Within PBEsol, Ca2 Cu1 O3(100) surface (space group Immm) (6.5 Å thick) is found to have a surface energy γ of 1.39 J/m². Within PBEsol+DMFT, a substitutional Fe impurity at the Zn site (FeZn) in Cu2 S4 Si1 Zn1 (space group Pmn2_1) (1 out of 4) is found to have a largest lasting magnetic moment of any d shell in the paramagnetic regime of 3.820 Bohr magnetons and a max. d-shell μ_inst of 3.853 Bohr magnetons. Within HSE06, Au1 Rb3 Sn4(100) surface (space group Pmmn) (10.6 Å thick) is found to have a surface energy γ of 0.26 J/m². Ca3 Rh1 Sn3(001) surface (space group C2/m) (14.2 Å thick) was studied in PET-OMat-S (machine-learned potential), where its surface energy γ equals 0.63 J/m². Within r²SCAN, a neutral Mn-on-Hf antisite defect (MnHf) in ordered Hf0.5Ti0.5Mn2 (space group F-43m) (24-atom supercell, referenced to the pure elements) (remark: doubtful: two programs disagree under PBEsol) is found to have a formation energy E_f of 1.19 eV. Within PBEsol, a substitutional I impurity at the Te site (ITe) in InTe-II (1 out of 16) (remark: doubtful) is found to have a substitutional energy of 0.01 eV. A neutral Rh-on-Al antisite in Nb2RhAl3 (space group P63/mmc) (36-atom cell) was studied in TASK, where its near-Fermi-level density of states (DOS, window half-width ≈ 0.4 eV) equals 0.583 states/eV per atom. Within r²SCAN, B1 Ga2 N3 (space group Imm2) is found to have a lattice parameter a of 2.959 Å, a b lattice parameter of 8.888 Å, a cell parameter along the c axis of 4.275 Å, a calculated density of 5.680 g/cm³, an average nearest-neighbor distance of 1.706 Å and a minimum nearest-neighbour distance of 1.553 Å.